| formula | system | functional | remark | segregation energy from a substitutional site in bulk Mo (negative if bound) (most stable site) [eV] |
|---|---|---|---|---|
| Zr at a Σ = 5 (001) twist boundary in bcc Mo | one solute atom per 0.99 nm² | DFT-PBEsol | the same calculation in r2SCAN missed its lab check | -0.53 |